r2SCAN gives Mg4ScSe5 (space group I4/mmm) a volume per atom of 20.6 A^3/atom.